Simulation summary

ωB97M-V/SMD//B3LYP-D4 predicts that In–N bond rupture by aqueous HF attack on the [In(OH)<sub>3</sub>–NH<sub>2</sub>]⁻ cluster used to model InN in alkali (microsolvated by 3 extra waters, 1 mol/L etchant, metal binds the entering ligand first) (remark: this method missed its lab check; includes the metal's uptake of water; the metal may hold too few waters) has a ΔG of the reactant complex vs. separated reactants (25 °C) of -84.4 kJ mol⁻¹, a ΔG<sub>TS1</sub> relative to the sum of the isolated reactants (In–F bond making, T = 25 °C) of -59.5 kJ mol⁻¹, a Gibbs energy with respect to the infinitely separated reactants of the intermediate with the bond intact and a new group other than water coordinated to the metal at 25 °C of -100.3 kJ mol⁻¹, a Gibbs energy of the In–N cleavage transition state (TS2) at 25 °C measured from the reactants at infinite separation of -60.6 kJ mol⁻¹ and a relative free energy of the product complex (PC) at 25 °C, with the sum of the isolated reactants set to zero of -64.0 kJ mol⁻¹.